First-principles data

Q: What does DFT (r2SCAN) give for V2Ti3Si4 in P21/c (-0.75% biaxial strain in the (001) plane)?
A: The distance from vanadium to the furthest atom in its first coordination sphere is 2.721 angstrom and the strain perpendicular to the (001) plane is 0.358 %.

Task: estimate the RPA@r2SCAN result for SbGaF₆ in R3̄, no. 148.
Answer: enthalpy of formation -2.48 eV atom⁻¹

Q: What does DFT (LDA) give for Y₂TiLi₆ in P6/mmm, no. 191?
A: The density of electronic states g(E) within roughly 0.2 eV on either side of the Fermi level is 1.175 states/eV per atom and the max. atomic spin moment ms is 0.000 Bohr magnetons.

Q: What does DFT-PBEsol give for C₁₀H₈Cl₂AgI₂N₂ in P1̄, no. 2 (remark: doubtful: a missing or small moment may come from starting with too little spin, or none)?
A: The density of electronic states g(E) within roughly 0.4 eV on either side of the Fermi level is 0.110 states/eV per atom.

Q: What does DFT (r2SCAN) give for B19 MoRh (+2% biaxial strain in the (100) plane)?
A: The density of electronic states g(E) within roughly 0.2 eV on either side of the Fermi level is 0.841 states/eV per atom, the Fermi-surface average of vF is 4.723 10⁵ m/s, the E(ε) − E(0) is 17.97 meV/atom and the ⟨σ∥⟩ (tension positive) is 9.555 GPa.

Task: estimate the DFT (r2SCAN) result for WCu5 in P-62m.
Answer: crystallographic density Dx 11.29 g/cm^3, average nearest-neighbour interatomic distance 2.572 angstrom, lattice constant a 4.467 angstrom, c 4.267 angstrom and average nearest-neighbor distance at the 12-coordinate Cu site 2.589 angstrom

Q: What does MACE-MPA-0 (machine-learned potential) give for Lu₂GeO₂ in I4/mmm, no. 139?
A: The enthalpy of formation is -2.69 eV atom⁻¹.

Task: estimate the hybrid DFT (HSE06) result for Ni2CoGaO6 in R3.
Answer: magnetization M 0.20 Bohr magnetons per atom